Computed values

CsLi2(SH)3 (space group P21/m, No. 11); r2SCAN; bulk modulus divided by modulus of rigidity: 1.94; longitudinal elastic wave velocity (vl): 3.19 km/s; speed of sound (transverse waves): 1.77 km/s; average acoustic velocity: 1.97 km/s; TD: 217 K; κ_min: 0.51 W/(m K)
MnNbSe4 (space group C2/m, No. 12); r2SCAN+rVV10 (remark: metallic, and in good metals electrons carry most of the heat); bulk modulus divided by modulus of rigidity: 1.69; longitudinal elastic wave velocity (vl): 3.33 km/s; speed of sound (transverse waves): 1.92 km/s; average acoustic velocity: 2.13 km/s; TD: 225 K; κ_min: 0.50 W/(m K)
Mn2TiV3(PO4)6 (space group P1, No. 1); r2SCAN+U; bulk modulus divided by modulus of rigidity: 2.59; longitudinal elastic wave velocity (vl): 8.03 km/s; speed of sound (transverse waves): 4.06 km/s; average acoustic velocity: 4.55 km/s; TD: 587 K; κ_min: 1.7 W/(m K)
CaSc2Ru (space group P4/mmm); r2SCAN (remark: metallic, and in good metals electrons carry most of the heat); bulk modulus divided by modulus of rigidity: 1.92; longitudinal elastic wave velocity (vl): 4.96 km/s; speed of sound (transverse waves): 2.75 km/s; average acoustic velocity: 3.07 km/s; TD: 316 K; κ_min: 0.70 W/(m K)
KH3Cl4 (space group R-3c); r2SCAN; bulk modulus divided by modulus of rigidity: 2.07; longitudinal elastic wave velocity (vl): 3.33 km/s; speed of sound (transverse waves): 1.80 km/s; average acoustic velocity: 2.01 km/s; TD: 216 K; κ_min: 0.50 W/(m K)
Y5ZnSi2 (space group I4/mcm, No. 140); r2SCAN (remark: metallic, and in good metals electrons carry most of the heat); bulk modulus divided by modulus of rigidity: 1.68; longitudinal elastic wave velocity (vl): 4.93 km/s; speed of sound (transverse waves): 2.84 km/s; average acoustic velocity: 3.15 km/s; TD: 321 K; κ_min: 0.69 W/(m K)
KVO2(IO3)2·H2O (space group P212121, No. 19); r2SCAN; bulk modulus divided by modulus of rigidity: 1.94; longitudinal elastic wave velocity (vl): 3.36 km/s; speed of sound (transverse waves): 1.86 km/s; average acoustic velocity: 2.07 km/s; TD: 255 K; κ_min: 0.67 W/(m K)
MgPdAuSn (space group F-43m, No. 216); r2SCAN (remark: metallic, and in good metals electrons carry most of the heat); bulk modulus divided by modulus of rigidity: 4.75; longitudinal elastic wave velocity (vl): 3.62 km/s; speed of sound (transverse waves): 1.47 km/s; average acoustic velocity: 1.66 km/s; TD: 189 K; κ_min: 0.53 W/(m K)
ordered Mg0.8Zn0.2Pt3 (space group P4/mmm, No. 123); r2SCAN (remark: metallic, and in good metals electrons carry most of the heat); bulk modulus divided by modulus of rigidity: 2.51; longitudinal elastic wave velocity (vl): 4.36 km/s; speed of sound (transverse waves): 2.22 km/s; average acoustic velocity: 2.49 km/s; TD: 300 K; κ_min: 0.80 W/(m K)
Ta3V2Mo3 (space group Immm); r2SCAN (remark: metallic, and in good metals electrons carry most of the heat); bulk modulus divided by modulus of rigidity: 2.61; longitudinal elastic wave velocity (vl): 5.28 km/s; speed of sound (transverse waves): 2.66 km/s; average acoustic velocity: 2.98 km/s; TD: 353 K; κ_min: 0.93 W/(m K)
Cu3SbF12 (space group Im-3m, No. 229); r2SCAN (remark: metallic, and in good metals electrons carry most of the heat); bulk modulus divided by modulus of rigidity: 2.66; longitudinal elastic wave velocity (vl): 5.99 km/s; speed of sound (transverse waves): 3.00 km/s; average acoustic velocity: 3.36 km/s; TD: 410 K; κ_min: 1.1 W/(m K)
C14H30N4O10 (space group P-1, No. 2); r2SCAN+rVV10; bulk modulus divided by modulus of rigidity: 2.63; longitudinal elastic wave velocity (vl): 4.58 km/s; speed of sound (transverse waves): 2.30 km/s; average acoustic velocity: 2.58 km/s; TD: 376 K; κ_min: 1.2 W/(m K)
Sr3Ni2Zn4 (space group C2/m, No. 12); r2SCAN (remark: metallic, and in good metals electrons carry most of the heat); bulk modulus divided by modulus of rigidity: 2.73; longitudinal elastic wave velocity (vl): 3.51 km/s; speed of sound (transverse waves): 1.74 km/s; average acoustic velocity: 1.95 km/s; TD: 205 K; κ_min: 0.48 W/(m K)
Hf2Zn3In3 (space group Pmmm); r2SCAN (remark: metallic, and in good metals electrons carry most of the heat); bulk modulus divided by modulus of rigidity: 1.66; longitudinal elastic wave velocity (vl): 4.30 km/s; speed of sound (transverse waves): 2.49 km/s; average acoustic velocity: 2.76 km/s; TD: 310 K; κ_min: 0.73 W/(m K)
Hf2Ni3Rh3 (space group Pmmm, No. 47); r2SCAN (remark: metallic, and in good metals electrons carry most of the heat); bulk modulus divided by modulus of rigidity: 1.99; longitudinal elastic wave velocity (vl): 5.32 km/s; speed of sound (transverse waves): 2.92 km/s; average acoustic velocity: 3.25 km/s; TD: 402 K; κ_min: 1.1 W/(m K)
Hf2Pd2InSb (space group I-42d, No. 122); r2SCAN; bulk modulus divided by modulus of rigidity: 2.19; longitudinal elastic wave velocity (vl): 4.47 km/s; speed of sound (transverse waves): 2.38 km/s; average acoustic velocity: 2.66 km/s; TD: 287 K; κ_min: 0.67 W/(m K)
PdPt4Au (space group P4/mmm, No. 123); r2SCAN (remark: metallic, and in good metals electrons carry most of the heat); bulk modulus divided by modulus of rigidity: 4.65; longitudinal elastic wave velocity (vl): 3.92 km/s; speed of sound (transverse waves): 1.60 km/s; average acoustic velocity: 1.82 km/s; TD: 216 K; κ_min: 0.64 W/(m K)
Mg2CrV3O8 (space group R-3, No. 148); r2SCAN+U; bulk modulus divided by modulus of rigidity: 2.54; longitudinal elastic wave velocity (vl): 8.02 km/s; speed of sound (transverse waves): 4.07 km/s; average acoustic velocity: 4.56 km/s; TD: 618 K; κ_min: 1.9 W/(m K)
La8Co3Pt (space group P1, No. 1); r2SCAN (remark: metallic, and in good metals electrons carry most of the heat); bulk modulus divided by modulus of rigidity: 2.76; longitudinal elastic wave velocity (vl): 2.63 km/s; speed of sound (transverse waves): 1.30 km/s; average acoustic velocity: 1.46 km/s; TD: 142 K; κ_min: 0.31 W/(m K)
CeHf7O16 (space group P-1, No. 2); r2SCAN; bulk modulus divided by modulus of rigidity: 2.44; longitudinal elastic wave velocity (vl): 5.79 km/s; speed of sound (transverse waves): 2.98 km/s; average acoustic velocity: 3.34 km/s; TD: 435 K; κ_min: 1.3 W/(m K)
BaLaZnNbO6 (space group P1, No. 1); r2SCAN; bulk modulus divided by modulus of rigidity: 2.44; longitudinal elastic wave velocity (vl): 5.83 km/s; speed of sound (transverse waves): 3.00 km/s; average acoustic velocity: 3.36 km/s; TD: 423 K; κ_min: 1.2 W/(m K)
Y5AgSe4 (space group C2/m, No. 12); r2SCAN (remark: metallic, and in good metals electrons carry most of the heat); bulk modulus divided by modulus of rigidity: 1.88; longitudinal elastic wave velocity (vl): 4.63 km/s; speed of sound (transverse waves): 2.58 km/s; average acoustic velocity: 2.88 km/s; TD: 295 K; κ_min: 0.65 W/(m K)
Ba3AsS (space group P21/m, No. 11); r2SCAN+rVV10 (remark: metallic, and in good metals electrons carry most of the heat); bulk modulus divided by modulus of rigidity: 1.98; longitudinal elastic wave velocity (vl): 3.40 km/s; speed of sound (transverse waves): 1.87 km/s; average acoustic velocity: 2.08 km/s; TD: 183 K; κ_min: 0.35 W/(m K)
KCaAsO4 (space group Cmcm); r2SCAN; bulk modulus divided by modulus of rigidity: 1.85; longitudinal elastic wave velocity (vl): 6.01 km/s; speed of sound (transverse waves): 3.37 km/s; average acoustic velocity: 3.75 km/s; TD: 453 K; κ_min: 1.2 W/(m K)
Y2Ni3RhGa4 (space group P-4m2, No. 115); r2SCAN (remark: metallic, and in good metals electrons carry most of the heat); bulk modulus divided by modulus of rigidity: 3.24; longitudinal elastic wave velocity (vl): 4.89 km/s; speed of sound (transverse waves): 2.29 km/s; average acoustic velocity: 2.58 km/s; TD: 302 K; κ_min: 0.82 W/(m K)
Mg8Ir2Ga (space group C2/m, No. 12); r2SCAN (remark: metallic, and in good metals electrons carry most of the heat); bulk modulus divided by modulus of rigidity: 2.34; longitudinal elastic wave velocity (vl): 4.35 km/s; speed of sound (transverse waves): 2.27 km/s; average acoustic velocity: 2.54 km/s; TD: 287 K; κ_min: 0.71 W/(m K)
CsFe4HC13O13 (space group Cc, No. 9); r2SCAN+rVV10; bulk modulus divided by modulus of rigidity: 2.58; longitudinal elastic wave velocity (vl): 2.68 km/s; speed of sound (transverse waves): 1.35 km/s; average acoustic velocity: 1.52 km/s; TD: 183 K; κ_min: 0.49 W/(m K)
DyCu3Ga2 (space group P6/mmm, No. 191); r2SCAN (remark: metallic, and in good metals electrons carry most of the heat); bulk modulus divided by modulus of rigidity: 2.04; longitudinal elastic wave velocity (vl): 4.65 km/s; speed of sound (transverse waves): 2.53 km/s; average acoustic velocity: 2.82 km/s; TD: 337 K; κ_min: 0.87 W/(m K)
K3Au3Sb2 (space group R-3m); r2SCAN+rVV10; bulk modulus divided by modulus of rigidity: 2.14; longitudinal elastic wave velocity (vl): 2.48 km/s; speed of sound (transverse waves): 1.33 km/s; average acoustic velocity: 1.48 km/s; TD: 143 K; κ_min: 0.30 W/(m K)
Ca2Rh3IrSn4 (space group P-4m2, No. 115); r2SCAN (remark: metallic, and in good metals electrons carry most of the heat); bulk modulus divided by modulus of rigidity: 4.34; longitudinal elastic wave velocity (vl): 4.16 km/s; speed of sound (transverse waves): 1.75 km/s; average acoustic velocity: 1.97 km/s; TD: 212 K; κ_min: 0.55 W/(m K)
Ti4C2ON (space group R-3m); r2SCAN (remark: metallic, and in good metals electrons carry most of the heat); bulk modulus divided by modulus of rigidity: 1.51; longitudinal elastic wave velocity (vl): 9.70 km/s; speed of sound (transverse waves): 5.75 km/s; average acoustic velocity: 6.37 km/s; TD: 883 K; κ_min: 2.6 W/(m K)
NbMnSb (space group F-43m); r2SCAN (remark: metallic, and in good metals electrons carry most of the heat); bulk modulus divided by modulus of rigidity: 1.56; longitudinal elastic wave velocity (vl): 5.05 km/s; speed of sound (transverse waves): 2.97 km/s; average acoustic velocity: 3.29 km/s; TD: 369 K; κ_min: 0.87 W/(m K)